DFT results

compound; symmetry; method; result
Al4Ge9La17N33; F-43m; r²SCAN shifted to the HSE06 gap; "refractive index n (λ → ∞) 2.50; electronic contribution to the dielectric constant 6.25; real part of the complex refractive index at 589 nm 2.65; V-number 12; direct absorption edge (α = 1 μm⁻¹) 2.96 eV; calculated absorption onset relative to the band gap 0.14 eV"
IrLiMgO4; Imma; r2SCAN meta-GGA; "energy above hull (E_hull) 22 meV atom⁻¹; cohesive energy (E_coh) 4.86 eV atom⁻¹; volumetric mass density 6.22 g/cc; spin-orbit-corrected formation energy per atom -1.760 eV atom⁻¹"
InScZn; Imm2; r2SCAN meta-GGA; "electric field gradient (EFG) V_zz at zinc nuclei 2.22 ×10²¹ V/m²; electric field gradient asymmetry η at the zinc nucleus 0.12; magnitude of the Zn quadrupole coupling constant 6.54 MHz; position of the highest-frequency peak in the zinc NQR spectrum 1.96 MHz; electric field gradient (EFG) V_zz at indium nuclei 11.7 ×10²¹ V/m²; electric field gradient asymmetry η at the indium nucleus 0.05"
DyIS; Pmmn; r²SCAN+rVV10 shifted to the HSE06 gap; "index of refraction for a-polarized light (589 nm) 2.36; refractive index n_b at 589 nm 2.27; RI at 589 nm (along c) 2.23"